Computed values

According to r²SCAN, SrCaFeO3Cl (space group P4/nmm) has a density of 4.16 g/cc and an energy of cohesion of 5.23 eV atom⁻¹. At the r2SCAN+U+rVV10 level, RbMnBr₃ (rubidium manganese bromide) (space group P6₃cm) shows a density of 4.11 g/cc and an energy above the convex hull of competing phases of -17 meV per atom. In experiments on RbMnBr3 (CsNiCl3 type, P63/mmc), the density is 4 g/cm³ (X-ray diffraction). According to r²SCAN, LuMoO₄ (space group C2/c) has a density of 7.91 g/cc, an energy above the convex hull of competing phases of 12 meV per atom and an energy of cohesion of 6.44 eV atom⁻¹. According to r2SCAN+D4, anti-CdI2-type dititanium oxide (space group P3̄m1) has a density of 5.13 g/cc, an energy above the convex hull of competing phases of 9 meV per atom and an electronic DOS g(E_F) of 0.31 per eV per atom. In experiments on it, the density is 5 g/cm³ (hexagonal, X-ray density). At the r²SCAN level, Hg₂Ge₂AsP₃ (space group C2) shows a density of 6.42 g/cc, an energy above the convex hull of competing phases of 22 meV per atom and an energy of cohesion of 2.72 eV atom⁻¹. According to r²SCAN, hexagonal nickel antimonide has a density of 8.75 g/cc, an energy above the convex hull of competing phases of -76 meV per atom, an energy of cohesion of 3.85 eV atom⁻¹ and an electronic DOS g(E_F) of 0.43 per eV per atom. Experimentally, it has a density of 8.74 g/cm³ (hexagonal, 298 K). At the r²SCAN level, AcGaO₃ (space group Pm3̄m) shows a density of 9.33 g/cc, an energy above the convex hull of competing phases of -43 meV per atom and an energy of cohesion of 5.94 eV atom⁻¹. According to r2SCAN+U, CuCrO2 (space group P63/mmc) has a density of 5.60 g/cc and an energy above the convex hull of competing phases of -59 meV per atom. At the r²SCAN level, Ca3AlAs3 (space group Pnma) shows a density of 3.60 g/cc, an energy above the convex hull of competing phases of -32 meV per atom and an energy of cohesion of 3.91 eV atom⁻¹. At the r2SCANh level, Ba3Er4O9 (space group R32) shows a density of 7.72 g/cc and an energy above the convex hull of competing phases of 11 meV per atom. At the r2SCAN+U level, Sr₂Co(BO₃)₂ (space group C2/m) shows a density of 4.65 g/cc and an energy above the convex hull of competing phases of -11 meV per atom. According to r2SCAN+rVV10, ordered HgTe₀.₂₅S₀.₇₅ (space group Pmn2₁) has a density of 7.70 g/cc, an energy above the convex hull of competing phases of 46 meV per atom and an energy of cohesion of 2.01 eV atom⁻¹. At the r²SCAN level, Sc₄AsSe₂ (space group Cmcm) shows a density of 4.67 g/cc, an energy above the convex hull of competing phases of 86 meV per atom, an energy of cohesion of 4.88 eV atom⁻¹ and an electronic DOS g(E_F) of 0.67 per eV per atom. According to r2SCAN+rVV10, AuCu3-type ScIn₃ (space group Pm3̄m) has a density of 7.26 g/cc, an energy above the convex hull of competing phases of -23 meV per atom, an energy of cohesion of 3.45 eV atom⁻¹ and an electronic DOS g(E_F) of 0.51 per eV per atom. According to r²SCAN, Be₂Ge₂AsP₃ (space group C2) has a density of 3.81 g/cc, an energy above the convex hull of competing phases of 4 meV per atom and an energy of cohesion of 3.86 eV atom⁻¹. At the r2SCAN+rVV10 level, ordered Sn₀.₅Ge₀.₅Se (space group Pm) shows a density of 5.66 g/cc, an energy above the convex hull of competing phases of 64 meV per atom and an energy of cohesion of 3.53 eV atom⁻¹. At the r²SCAN level, half-Heusler titanium nickel tin shows a density of 7.27 g/cc, an energy above the convex hull of competing phases of -144 meV per atom and an energy of cohesion of 4.78 eV atom⁻¹. As measured, TiNiSn (F-43m) has a density of 7.14 g/cm³ (AgAsMg type, powder, X-ray density). At the r²SCAN level, ZrTa₅C₆ (space group C2/m) shows a density of 12.99 g/cc, an energy above the convex hull of competing phases of 1 meV per atom, an energy of cohesion of 8.35 eV atom⁻¹ and an electronic DOS g(E_F) of 0.30 per eV per atom. At the r²SCAN level, ScNb₂O₆ (space group P2₁/c) shows a density of 5.08 g/cc, an energy above the convex hull of competing phases of 46 meV per atom, an energy of cohesion of 6.90 eV atom⁻¹ and an electronic DOS g(E_F) of 0.33 per eV per atom. At the r2SCAN+rVV10 level, Pr₄GaGe₃ (space group Pmm2) shows a density of 6.85 g/cc, an energy above the convex hull of competing phases of 18 meV per atom and an electronic DOS g(E_F) of 0.47 per eV per atom. At the GGA-PBEsol level, Sc3SiS2 (space group Immm) shows a density of 3.50 g/cc, an energy above the convex hull of competing phases of 46 meV per atom and an electronic DOS g(E_F) of 0.31 per eV per atom. At the r2SCAN+U level, CaVO₂ (space group I4₁/amd) shows a density of 4.34 g/cc and an energy above the convex hull of competing phases of 64 meV per atom. At the r²SCAN level, Li₃AgGa (space group P2₁/m) shows a density of 4.21 g/cc, an energy above the convex hull of competing phases of 8 meV per atom, an energy of cohesion of 2.34 eV atom⁻¹ and an electronic DOS g(E_F) of 0.24 per eV per atom. At the r²SCAN level, Hf₃BeN (space group Cmcm) shows a density of 12.06 g/cc, an energy above the convex hull of competing phases of -17 meV per atom, an energy of cohesion of 6.45 eV atom⁻¹ and an electronic DOS g(E_F) of 0.66 per eV per atom.